rev-vdW-DF2 predicts that the reaction Mo((CH3)3CN)(N(CH3)2)2* → Mo((CH3)3CN)(N(CH3)2)* + N(CH3)2* on Mo(111) has a molybdenum-nitrogen distance in the activated complex (bond being broken) of 2.67 angstrom, a magnitude of the imaginary frequency at the transition state in the rigid-slab approximation of 72 cm^-1, a q_Bader(ads) at the TS of -1.24 e and a ΔZPE‡ (forward) of -0.06 eV.
rev-vdW-DF2 predicts that the dissociation of MoO2(NH3)* into MoO2* and NH3* on Mo/N-terminated β-Mo2N(001) has a molybdenum-nitrogen distance in the activated complex (bond being broken) of 2.67 angstrom, a magnitude of the imaginary frequency at the transition state in the rigid-slab approximation of 163 cm^-1, a q_Bader(ads) at the TS of -0.88 e and a ΔZPE‡ (forward) of -0.05 eV.
rev-vdW-DF2 predicts that the reaction Mo((CH3)3CN)2* → Mo((CH3)3CN)* + (CH3)3CN* on Si-terminated hexagonal MoSi2(10-11) has a molybdenum-nitrogen distance in the activated complex (bond being broken) of 2.64 angstrom, a magnitude of the imaginary frequency at the transition state in the rigid-slab approximation of 92 cm^-1, a q_Bader(ads) at the TS of -1.90 e and a ΔZPE‡ (forward) of -0.02 eV.
rev-vdW-DF2 predicts that the reaction Mo((CH3)3CN)2(N(CH3)2)2* → Mo((CH3)3CN)2(N(CH3)2)* + N(CH3)2* on Si-terminated Mo3Si(110) (remark: the barrier may be far too high, as the path may not begin at the reactant's lowest pose) has a molybdenum-nitrogen distance in the activated complex (bond being broken) of 2.96 angstrom, a magnitude of the imaginary frequency at the transition state in the rigid-slab approximation of 93 cm^-1, a q_Bader(ads) at the TS of -0.60 e and a ΔZPE‡ (forward) of -0.05 eV.